Computed values

We ran HSE06 on r2SCAN geometries on an O atom (neighbours Ga at 1.90 Å (which has 4 O), Ga at 1.91 Å (4 O), Zn at 2.06 Å (4 O); 2.42 Å from the defect) at interstitial H (charge 0; as H on metal; nearest metals Zn at 1.6 Å, In at 2.0 Å, Zn at 2.5 Å, Zn at 2.7 Å and Ga at 3.0 Å) in InGaZnO4 (amorphous) (remark: a learned potential made the glass; the structure isn't a minimum in HSE06; this form is never the stable one in HSE06) and found that its Fermi contact coupling A_iso of ¹⁷O is -33.7 MHz, its smallest-magnitude principal value of the ¹⁷O hyperfine tensor is -10.0 MHz, its principal value of A(¹⁷O) with the second-largest magnitude is -10.1 MHz and its largest-magnitude principal value of the ¹⁷O hyperfine tensor is -81.0 MHz.